DFT results

Nb21S8 (I4/m) by r2SCAN+rVV10 -> shear modulus 85 GPa, Young's modulus of elasticity 223 GPa
TaGe (P213) by PBEsol -> shear modulus 99 GPa, Young's modulus of elasticity 252 GPa
Pt2HgBi (P-6m2) by r2SCAN+rVV10 -> shear modulus 32 GPa, Young's modulus of elasticity 90 GPa
NiTiO3 (nickel(II) titanate) (R3c) by r2SCAN+U -> shear modulus 85 GPa, Young's modulus of elasticity 223 GPa
orthorhombic yttrium fluoride by r2SCAN -> shear modulus 56 GPa, Young's modulus of elasticity 145 GPa
CrAl7 (Fm-3m) by r2SCAN -> shear modulus 49 GPa, Young's modulus of elasticity 126 GPa
GeRu3O8 (Immm) by PBEsol -> shear modulus 108 GPa, Young's modulus of elasticity 286 GPa
orthorhombic iridium monosilicide by r2SCAN -> shear modulus 95 GPa, Young's modulus of elasticity 251 GPa